Calculated properties

Compound, System, Theory, Remark, Minimum C-O distance between adsorbate C and surface O [Å]
benzene adsorbed on bare RuO2(110), "coverage 0.85 per nm², intact", rev-vdW-DF2, -, 1.45
"trifluoroacetylacetone (enol) adsorbed on Ir(111), with a quarter layer of O in fcc hollows (2×2)", "coverage 0.98 per nm², intact", vdW-DF2, a bond of the surface opens, 1.33